r²SCAN+U on a learned potential's paths predicts that Mg vacancy (v_Mg) diffusion in MgO5V2 (Cmcm, orthorhombic) (ion charge: 2, path: the easiest) has a migration barrier of 0.93 eV.
r²SCAN+rVV10 gives ordered ZnTe0.5Se0.5 (P-4m2, tetragonal) an energy above hull of 25 meV/atom, a cohesive energy of 2.80 eV/atom, a density of 5.56 g/cm³ and a formation energy with spin-orbit coupling of -0.651 eV/atom.
r²SCAN with HSE06 band edges predicts that a B monovacancy (V_B) in w-boron nitride (P63mc, hexagonal) has a unpaired electrons (charge -1) of 2, a unpaired electrons (charge -2) of 1 and a unpaired electrons (charge -3) of 0.00.
r²SCAN with HSE06 band edges gives Ag on Cd's site in CdCN2 (R-3m) (in equilibrium with the phases into which the crystal would decompose) (remark: further charges may be stable) a formation energy with Fermi level in mid gap of 1.71 eV.
r²SCAN+rVV10 with HSE06 band edges gives the H interstitial (H_i) in Bi3LaMg3 (R-3, rhombohedral) (in the growth that favours it most) a formation energy with Fermi level at valence band top (charge +1) of 1.53 eV, a formation energy with Fermi level at valence band top (charge 0) of 1.51 eV, a formation energy with Fermi level at valence band top (charge -1) of 1.52 eV and a formation energy with Fermi level at valence band top (charge -2) of 2.81 eV.
r2SCAN predicts that the (103) face of LaNi2Si2 (I4/mmm, tetragonal) (outermost layer Ni, subsurface Si) has a surface energy of 1.24 J/m2.
r2SCAN predicts that Mg and Zr on each other's sites in MgN2Zr (I41/amd, tetragonal) (charge: 0) has an energy to exchange two nearby atoms of 0.41 eV.
r²SCAN+U predicts that a random alloy of LaV0.625Sc0.375O3 (P21/c, monoclinic) has an energy of formation of -3.50 eV/atom.
r2SCAN gives the (010) face of Ga2Hf3Sb (Pbcm, orthorhombic) (outermost layer Hf, subsurface Sb) a tensile surface stress averaged over directions of 1.8 N/m.
HSE06 predicts that the (10-1) surface of SrCa2SnTe4 (P2/m) (ending in CaSnTe2 over SrCaTe2, from the bulk band edges) has an electron affinity of 2.97 eV.
r2SCAN predicts that the (011) face of orthorhombic lanthanum gallium oxide (Pnma, orthorhombic) (outermost layer a half-occupied layer of O, subsurface a half-occupied layer of Ga, a half-occupied layer of O and LaO) has a surface energy of 1.53 J/m2.
r²SCAN with HSE06 band edges gives Te vacancy in CaTe3O8 (C2/c) (site 8f at 0.22 0.09 0.86) (remark: further charges may be stable) a zero phonon line (electron capture at charge -3) of 1.87 eV, a relaxation energy (electron capture at charge -3) of 0.88 eV, a mean phonon energy (electron capture at charge -3) of 55 meV, a lower bound on the Huang Rhys factor (electron capture at charge -3) of 16.0, a classical barrier to nonradiative capture (electron capture at charge -3) of 0.28 eV and an emission peak if radiative (electron capture at charge -3) of 1.00 eV.
r2SCAN gives the (101) face of Al2Mg (I41/amd, tetragonal) (outermost layer Mg, subsurface Al, Mg and Al) a tensile surface stress averaged over directions of 1.9 N/m.
r2SCAN predicts that a Si dopant on a Zr site next to a Mg dopant on a Zr site (Si_Zr–Mg_Zr) in baddeleyite (zirconium(IV) oxide) (remark: the host may rearrange around Mg_Zr–Si_Zr(0)) has a metastable transition level above valence band (0/-1) of 1.09 eV.
HSE06 predicts that the (011) surface of CsUO2(SeO3)Cl (P21/c) (ending in Cl over O, from the bulk band edges) has an ionization energy of 8.10 eV.
r²SCAN with HSE06 band edges predicts that the H interstitial (H_i) in CuInS3Sr (P21/m, monoclinic) (in the growth that favours it most) has a formation energy with Fermi level at valence band top (charge +1) of 0.82 eV, a formation energy with Fermi level at valence band top (charge 0) of 2.12 eV and a formation energy with Fermi level at valence band top (charge -1) of 3.50 eV.
r2SCAN gives the (001) face of C4HfTa5 (C2/m, monoclinic) (outermost layer a half-occupied layer of Ta, subsurface Ta and C) a work function of 3.44 eV.
r²SCAN+rVV10 gives the (001) face of Br5Te4U (P-1, triclinic) (outermost layer Br, subsurface Br and Br, from the bulk band edges) an electron affinity of 5.16 eV.
HSE06 gives Zn on Ag's site in Ag2ZnSiS4 (Pc) (site 2a at 0.23 0.32 0.75) a transition level above valence band (+1/0) of 2.91 eV and a transition level below conduction band (+1/0) of 0.04 eV.
r2SCAN gives Mg on Ti's site next to interstitial H in rutile TiO2 (P42/mnm) (remark: sensitive to the host's soft mode) a binding energy (positive if they attract) (Mg_Ti(-2) + H_i(+1) → Mg_Ti–H_i(-1)) of 0.10 eV.
HSE06 gives Lu on Hf's site next to Sc on Hf's site in monoclinic HfO2 (P21/c) (remark: the host may rearrange around Lu_Hf–Sc_Hf(+1); the host may rearrange around Sc_Hf(+1)) a binding energy (positive if they attract) (Lu_Hf(0) + Sc_Hf(+1) → Lu_Hf–Sc_Hf(+1)) of 0.91 eV.
r2SCAN gives a neutral B monovacancy (V_B) in AlBO4Sr (Pccn, orthorhombic) (B-rich) a unrelaxed formation energy of 11.22 eV and a change of net moment of 1 μB.
r2SCAN predicts that the (20-1) face of brannerite-type magnesium metavanadate (outermost layer O, subsurface V) has an outer atoms move out from slab middle (O) of 0.00 Å.
HSE06 predicts that a F dopant on an O site (F_O) in calcium pyrotantalate (Ca2Ta2O7) (C2/m, monoclinic) (site 8j at 0.23 0.16 0.21) has a transition level above valence band (+1/0) of 5.00 eV, a transition level below conduction band (+1/0) of 1.24 eV, a transition level above valence band (0/-1) of 5.55 eV and a transition level below conduction band (0/-1) of 0.70 eV.